Calculated properties

- Ca₅Na₂I₁₂ (space group No. 12): r²SCAN electronic permittivity by r2SCAN 3.33
- SrPb(TeO3)2 (space group P1): r²SCAN electronic permittivity by r2SCAN 3.98
- PbZrO3 (space group Pbam): r²SCAN electronic permittivity by r2SCAN 5.65 [experimental value: electronic permittivity = 4.8]
- TaNaO₃ (space group No. 161): r²SCAN electronic permittivity by r2SCAN 4.61
- LiZnN (space group F-43m): r²SCAN electronic permittivity by r2SCAN 6.46
- Cu2CoRhO4 (space group R-3m): r²SCAN electronic permittivity by r2SCAN 10.56
- rutile-type ZrO₂ (space group No. 136): r²SCAN electronic permittivity by r2SCAN 4.67 [experimental value: ZrO2 (phase not stated): electronic permittivity = 4.8 (refractive index squared)]
- SbAsO₄ (space group No. 11): r²SCAN electronic permittivity by r2SCAN 3.76
- VNaO₃ (space group No. 7): r²SCAN electronic permittivity by r2SCAN 5.20
- HgAlS2 (space group C2/m): r²SCAN electronic permittivity by r2SCAN 5.89
- Cd₂GeSe₄ (space group No. 82): r²SCAN electronic permittivity by r2SCAN 7.09
- TaBiSr₂O₆ (space group No. 14): r²SCAN electronic permittivity by r2SCAN 5.01